[r2SCAN] Mg-for-Ni substitution at the (011) twin interface in MnP-type NiSi, substituting on the most open Ni site, one solute atom per 0.66 nm² (remark: not checked against measurements): energy change on moving the solute from a substitutional site in bulk NiSi to the segregation site = -0.84 eV